First-principles data

formula	symmetry	method	remark	result
Sm3DyO6	R-3, no. 148	DFT-r2SCAN	-	energy separation between the two highest valence bands 0.00 eV
Sc6MoO12	R-3, no. 148	DFT-r2SCAN	-	magnitude of the Mo quadrupole coupling constant 2.63 MHz; highest NQR transition frequency for Mo 0.790 MHz
YNi4Au	F-43m, no. 216	DFT-r2SCAN	-	mean atoms-in-molecules (AIM) charge on Y 1.69 e; mean atoms-in-molecules (AIM) charge on Ni -0.24 e; mean atoms-in-molecules (AIM) charge on Au -0.72 e
TlBeMnS3	Cmcm	DFT-r2SCAN	-	Mn-site V_zz -1.11 ×10²¹ V/m²; EFG asymmetry (Mn) 0.62; magnitude of the Mn quadrupole coupling constant 8.83 MHz; highest NQR transition frequency for Mn 2.49 MHz
Fe2Pt3Au	P4/mmm, no. 123	DFT-r2SCAN	-	DOS at E_F 0.66 per eV per atom
CrIr2Zn2	I4/mmm, no. 139	DFT-r2SCAN	-	DOS at E_F 0.31 per eV per atom
SrAl2H2	P-3m1, no. 164	DFT-r2SCAN	-	DOS at E_F 0.047 per eV per atom
CsInP2O7	P21/c, no. 14	DFT-r2SCAN	-	magnitude of the In quadrupole coupling constant 44.8 MHz; highest NQR transition frequency for In 7.26 MHz
BaCuPdF6	C2, no. 5	r²SCAN+U	-	volume magnetization μ_0M 0.079 T
LaNiP	P63/mmc, no. 194	DFT-r2SCAN	-	intraband plasma frequency 2.89 eV; root-mean-square Fermi velocity 4.02 ×10⁵ m/s; product of resistivity and mean free path 24.2 ×10⁻¹⁶ Ω m²; minimum unscreened plasma frequency 2.20 eV; maximum plasma energy ħω_p 3.17 eV; resistivity × MFP along the best axis 20.0 ×10⁻¹⁶ Ω m²
Cs2Al2As2O7	Imm2, no. 44	DFT-r2SCAN	-	Al-site V_zz -1.06 ×10²¹ V/m²; EFG asymmetry (Al) 0.00; magnitude of the Al quadrupole coupling constant 3.77 MHz; highest NQR transition frequency for Al 1.13 MHz; As-site V_zz -24.7 ×10²¹ V/m²; EFG asymmetry (As) 0.07
beta-HgS	F-43m	r²SCAN+rVV10	-	α_s (opaque sample) 73 %; visible light transmittance of a 10 nm film 60 %; mean imaginary part of the interband dielectric function from 800 to 2500 nm 3.4
Pd6Ag5S	Immm, no. 71	DFT-r2SCAN	-	imaginary dielectric function ε_2 (interband only) at 0.5 eV 74; imaginary dielectric function ε_2 (interband only) at 0.75 eV 57; imaginary dielectric function ε_2 (interband only) at 1 eV 39; imaginary dielectric function ε_2 (interband only) at 1.25 eV 30; imaginary dielectric function ε_2 (interband only) at 1.5 eV 25; imaginary dielectric function ε_2 (interband only) at 2 eV 17
MgIrSb	Pnma, no. 62	DFT-r2SCAN	-	imaginary dielectric function ε_2 (interband only) at 0.5 eV 60; imaginary dielectric function ε_2 (interband only) at 0.75 eV 46; imaginary dielectric function ε_2 (interband only) at 1 eV 25; imaginary dielectric function ε_2 (interband only) at 1.25 eV 18; imaginary dielectric function ε_2 (interband only) at 1.5 eV 18; imaginary dielectric function ε_2 (interband only) at 2 eV 11
TmAuAl	Pnma, no. 62	DFT-r2SCAN	-	DOS at E_F 0.47 per eV per atom
NaFe2Mo3O12	P-1, no. 2	DFT-HSE06	-	maximum absolute local magnetic moment on Fe (atomic-sphere integration) 4.04 Bohr magnetons
NaMgP	P4/nmm	DFT-r2SCAN	-	in-plane (ab) hole effective mass 0.59 mₑ; effective mass of holes in the c direction 3.4 mₑ
C9H14BrN	P21, no. 4	r²SCAN+rVV10	-	magnitude of the Br quadrupole coupling constant 42.7 MHz; highest NQR transition frequency for Br 22.6 MHz
LaYPt	P4/nmm, no. 129	DFT-r2SCAN	-	intraband plasma frequency 4.14 eV; root-mean-square Fermi velocity 4.16 ×10⁵ m/s; product of resistivity and mean free path 12.6 ×10⁻¹⁶ Ω m²; minimum unscreened plasma frequency 3.63 eV; maximum plasma energy ħω_p 5.00 eV; resistivity × MFP along the best axis 9.75 ×10⁻¹⁶ Ω m²
HgAlTeBr	P3m1, no. 156	r²SCAN+rVV10	-	electron DOS effective mass 1.3 mₑ; effective conduction band density of states (300 K) 3.5e+19 cm⁻³; CB1–CB2 separation 0.12 eV; effective mass of a hole (m*_h) 1.1 mₑ; m*_DOS,h 1.6 mₑ; effective valence band density of states (300 K) 5.2e+19 cm⁻³
BaAg2GeTe3S	P1, no. 1	r²SCAN+rVV10	-	elastic shear modulus 11.7 GPa; tensile modulus 31.0 GPa; Poisson ratio 0.33; density 5.85 g cm⁻³; bulk modulus 28.4 GPa; Ranganathan–Ostoja-Starzewski anisotropy index 3.7
Rb2TlGe2Cl7	C2/m, no. 12	r²SCAN+SOC	-	r²SCAN bandgap including SOC 1.75 eV
CoNi5	P-6m2	DFT-r2SCAN	-	volume per atom 10.6 Å³/atom
LaAg2Ga	Amm2, no. 38	DFT-r2SCAN	-	CIELAB lightness L* 82; colour parameter a* -3; color parameter b* 7; metric chroma C*_ab 7
BaPtZn2Ge	I4mm, no. 107	DFT-r2SCAN	-	Ba-site V_zz 6.23 ×10²¹ V/m²; EFG asymmetry (Ba) 0.00; magnitude of the Ba quadrupole coupling constant 35.5 MHz; highest NQR transition frequency for Ba 17.8 MHz; Zn-site V_zz -1.62 ×10²¹ V/m²; EFG asymmetry (Zn) 0.92
Sc3AsSe	P21/m, no. 11	DFT-r2SCAN	metallic, and in good metals electrons carry most of the heat	Pugh ratio (K/G) 1.76; compressional wave velocity 5.57 km s⁻¹; speed of sound (transverse waves) 3.17 km s⁻¹; average sound velocity 3.52 km s⁻¹; Debye characteristic temperature 375 K; minimum lattice thermal conductivity 0.85 W/m-K
Rb2YTe3O12	R-3m	DFT-r2SCAN	-	occupation n_4p per Rb atom 6.0; rubidium 4p band centre (filled states only, Fermi level at zero) -8.69 eV; occupation n_4d per Y atom 1.2; yttrium 4d band centre (filled states only, Fermi level at zero) -2.61 eV; occupation n_5s per Te atom 0.6; tellurium 5s band centre (filled states only, Fermi level at zero) -9.54 eV
Ag(NH3)I	P21/m	DFT-HSE06	-	calculated direct band gap 3.24 eV; calculated SOC-corrected band gap 3.09 eV; calculated SOC-corrected minimum direct gap 3.20 eV
NaLa2PaS6	R3	r²SCAN+rVV10 shifted to the HSE06 gap	-	static index of refraction (electronic only) 2.33; optical permittivity ε_opt 5.41; RI at 589 nm 2.46; birefringence in the long-wavelength limit 0.033; birefringence at 589 nm 0.033; Abbe's number 13
Sc2GaSn	P21/m, no. 11	DFT-r2SCAN	-	occupation n_5s per Sn atom 1.3; tin 5s band centre (filled states only, Fermi level at zero) -7.72 eV; occupation n_5p per Sn atom 3.1; tin 5p band centre (filled states only, Fermi level at zero) -2.63 eV
AgFeF4	Pmna	r²SCAN+U	-	volume per atom 13.5 Å³/atom
LaCo6Si4	P-6m2	DFT-r2SCAN	-	La 5d partial density of states at the Fermi level per eV per La atom 0.31; La 4f partial density of states at the Fermi level per eV per La atom 0.044; Co 3d partial density of states at the Fermi level per eV per Co atom 0.52; Si 3p partial density of states at the Fermi level per eV per Si atom 0.13